Computed values

According to PBEsol, the point defect H_{i}^{0} in Al4 As3 Sb1 (Cm) (32-atom supercell, +1.2% in-plane biaxial strain, (10-10)-oriented in the ordered crystal's frame, pure-element reservoirs) (remark: doubtful) has a defect formation enthalpy ΔH_f of 1.33 eV.